| Compound | Case | Functional | Electron affinity [eV] |
|---|---|---|---|
| 3R-MoSe2 | 2D sheet, 1 layer | DFT (LDA) | 4.15 |